GaN, complex of a Ca dopant on a Ga site and a Ge dopant on a Ga site (CaGa–GeGa), charge +1, spin 1/2, about C1 symmetry, nucleus: Ga with 4 N at 1.92 to 1.96 Å, 1.96 Å from the atom with the most spin, the lower in isotropic coupling's size of 2 such | HSE06 (remark: the isotropic part lacks core polarization) | ⁶⁹Ga A-tensor eigenvalue of least magnitude: -94.9 MHz | middle principal value of A(⁶⁹Ga) by magnitude: -98.0 MHz | ⁶⁹Ga A-tensor eigenvalue of largest magnitude: -99.8 MHz